First-principles data

strontium europium rhodium oxide (Sr3EuRhO6) (No. 167), (02-21) facet, terminated by O (out of SrEuO2) over O, Sr2Rh, O, O and SrEuO2 and, on the other side, terminated by O over SrEuO (out of SrEuO2) and O by DFT-r2SCAN => mean surface energy 1.34 J/m², mean tensile surface stress averaged over directions 0.3 N/m
KCaBr3 (potassium calcium bromide) (No. 62), (010) facet, terminated by KBr over Br and, on the other side, terminated by Br over Ca by r2SCAN+rVV10 => mean surface energy 0.31 J/m², mean tensile surface stress averaged over directions 0.2 N/m
yttrium nickel aluminum germanide (Y3NiAl3Ge2) (No. 189), (11-20) facet, terminated by Al over 2 Y and, on the other side, terminated by 2 Al over NiGe2 by DFT-r2SCAN => mean surface energy 1.24 J/m², mean tensile surface stress averaged over directions 0.9 N/m
La16Ni8O33 (I-4), (001) surface, ending in O over 4 O and, on the other side, ending in 4 O over 4 La by DFT-r2SCAN => mean surface energy 1.18 J/m², mean tensile surface stress averaged over directions 2.4 N/m
La2Ni4GaSb3 (P-4m2), (001) surface, ending in Ni over GaSb and, on the other side, ending in La over Sb by DFT-r2SCAN => mean surface energy 1.32 J/m², mean tensile surface stress averaged over directions -0.7 N/m
Ca2InNbO6 (P21/c), (001) surface, ending in 2 O over InNb and, on the other side, ending in Ca2O2 over 2 O by DFT-r2SCAN => mean surface energy 1.26 J/m², filled surface states above valence top 0.45 eV, mean tensile surface stress averaged over directions 0.7 N/m
BaPdSi3 (I4mm), (101) surface, ending in half a plane of Ba over Si and Pd and, on the other side, ending in half a plane of Ba over Si and Si by DFT-r2SCAN => mean surface energy 0.91 J/m², mean tensile surface stress averaged over directions 1.8 N/m
copper gallium vanadium oxide (Cu3GaV4O14) (No. 1), (01-1) facet, terminated by 3 O over Cu, O and Ga and, on the other side, terminated by 3 O over Cu, O and Cu by r2SCAN+U => mean surface energy 0.48 J/m², mean tensile surface stress averaged over directions 1.4 N/m